formula  case  method  remark  kinetic energy left in the outward centre-of-mass motion of MoCl once free of the surface, estimated for a recoil of 8.093 eV [eV]  kinetic energy left in the outward centre-of-mass motion of MoCl once free of the surface, estimated for a recoil of 10.81 eV [eV]
molybdenum (100) (clean starting surface, added chlorine coverage 2.5 nm⁻²)  recoil ejection of MoCl from the surface, kick along the outward normal to the group MoCl as a whole with ligands that it shared with its neighbours, which has 9 Mo-Mo and 1 Cl-Mo bonds to the surface and whose Mo lies 2.12 Å below the highest atom, 0.79 nm² cell at 0 K  r2SCAN molecular dynamics  not checked against measurements  0.30  3.08